Computed values

r2SCAN gives the (121) surface of Ba3SiO (Pnma) (remark: perhaps lowered by a distortion) a surface energy of 0.49 J m⁻².

r²SCAN+rVV10 gives the (211) surface of B2 ScAl (Pm-3m) a surface energy of 1.66 J m⁻².

r2SCAN predicts that the (1 0 0) face of Zr2Co (I4/mcm) has a surface energy of 1.89 J m⁻².

r2SCAN predicts that the (1 1 0) face of Y4Ni3Al16 (P4/mmm) (spin polarisation off) has a surface energy of 1.43 J m⁻².

r²SCAN+rVV10 predicts that the (1 0 0) face of Sc2NiSi (P21/m) (spin polarisation off) has a surface energy of 1.30 J m⁻².

r2SCAN gives the (1 0 2) face of FeCo3Al2 (P4/mmm) a surface energy of 2.59 J m⁻².

r2SCAN gives the (2 2 1) face of B2 GdRh a surface energy of 1.34 J m⁻².

r2SCAN gives the (0 0 1) face of ScCoNiSi3 (I4/mmm) (spin polarisation off) a surface energy of 1.92 J m⁻².

r2SCAN predicts that the (11-20) surface of Cr2Te3 (P-31c) has a surface energy of 0.59 J m⁻².

r2SCAN gives the (20-21) face of Zr2GaN (P63/mmc) a surface energy of 1.71 J m⁻².

r²SCAN+rVV10 gives the (101) surface of Tl2SnTeSe4 (I4/mcm) (remark: perhaps lowered by a distortion) a surface energy of 0.44 J m⁻².

r2SCAN predicts that the (2 0 1) face of brannerite-type ZnV2O6 (C2/m) has a surface energy of 0.51 J m⁻².

r2SCAN gives the (100) surface of SrLaZnRuO6 (Pc) (remark: may be polar) a surface energy of 1.27 J m⁻².

r²SCAN+rVV10 predicts that the (1 1 1) face of LaAsTe (Pnma) has a surface energy of 0.81 J m⁻².

r²SCAN+rVV10 gives the (10-11) surface of InAlO3 (P63/mmc) a surface energy of 1.70 J m⁻².

r2SCAN gives the (0001) face of ZrFe6Ge4 (R-3m) a surface energy of 1.57 J m⁻².

r2SCAN gives the (1 0 1) face of scheelite SrWO4 a surface energy of 0.66 J m⁻².

r2SCAN predicts that the (1 0 0) face of BaPtGaSn2 (I4mm) has a surface energy of 0.73 J m⁻².

r2SCAN gives the (1 0 0) face of Li2LaTa2O7 (I4/mmm) a surface energy of 1.13 J m⁻².

r2SCAN predicts that the (021) surface of YSc2S4 (Cmmm) has a surface energy of 0.66 J m⁻².

r2SCAN gives the (20-21) surface of GdMn6Ge6 (P6/mmm) a surface energy of 1.36 J m⁻².

r2SCAN gives the (11-23) face of BaSb3O6 (R-3) (remark: perhaps lowered by a distortion) a surface energy of 0.00 J m⁻².

r2SCAN gives the (1 0 1) face of Cd3Te2S (Cc) a surface energy of 0.31 J m⁻².

r2SCAN gives the (1 1 2) face of Mg5Ag3 (I4/mcm) a surface energy of 0.93 J m⁻².

r2SCAN predicts that the (1 3 0) face of La4N3F (Cmmm) has a surface energy of 0.91 J m⁻².

r2SCAN gives the (103) surface of ScZr2N3 (Immm) a surface energy of 1.57 J m⁻².

r2SCAN predicts that the (0 0 1) face of CuGe12Si16P3 (P1) (remark: may be polar) has a surface energy of 1.09 J m⁻².

r2SCAN gives the (2 1 0) face of ScAsTe (Pnma) a surface energy of 0.68 J m⁻².

r²SCAN+rVV10 predicts that the (201) surface of Bi2SbSe4 (C2/m) (remark: perhaps lowered by a distortion) has a surface energy of 0.21 J m⁻².

r²SCAN+rVV10 predicts that the (1 0 0) face of C6O2N4F6 (P21/c) has a surface energy of 0.08 J m⁻².

r2SCAN predicts that the (11-20) face of InAl2N3 (P63mc) has a surface energy of 1.66 J m⁻².

r²SCAN+D4 gives the (0001) face of Zr5Ge2Te4 (R-3m) a surface energy of 0.17 J m⁻².